DFT results

GaAlN2 in P3m1, P3m1 order with 33% unlike pairs
functional: r2SCAN+D3(BJ)
remark: doubtful: it includes the strain energy of another functional's geometry
energy relative to the P3m1 ordering with 17% unlike pairs: 0.629 meV per atom

Ga<sub>2</sub>AlSb<sub>3</sub> in No. 186
functional: PBE
energy relative to the P3m1 ordering with 17% unlike pairs: 0.675 meV per atom

Sc<sub>2</sub>GaN<sub>3</sub> in No. 187, P3m1 atomic arrangement with 33% mixed pairs
functional: PET-MAD-S 1.6 (machine-learned potential)
energy relative to the P3m1 ordering with 17% unlike pairs: -19.15 meV per atom

Ga<sub>2</sub>AlN<sub>3</sub> in No. 156, P3m1 atomic arrangement with 33% mixed pairs
functional: PET-OMAD-S (machine-learned potential)
energy relative to the P3m1 ordering with 17% unlike pairs: -0.153 meV per atom

Ga3PAs2 in P63mc
functional: PBE
energy relative to the P3m1 ordering with 17% unlike pairs: 0.168 meV per atom

YSc3Al2N6 in P3m1, P3m1 order with 8% unlike pairs
functional: PBEsol
remark: doubtful: it includes the strain energy of another functional's geometry
energy relative to the P3m1 ordering with 17% unlike pairs: 2.356 meV per atom